compound	space group	case	method	result
MgPt intermetallic	#198	(001) plane strained biaxially by -1.5%	DFT (PBE)	density of states within about 0.2 eV of the Fermi level 0.399 states/eV per atom; energy relative to the unstrained cell 3.491 meV/atom; mean in-plane stress, positive in tension -2.327 GPa
Ag3Li3Ga2	P-6m2	on the lattice of Ag3Cu3Ga2	DFT (PBE)	density of states within about 0.2 eV of the Fermi level 0.336 states/eV per atom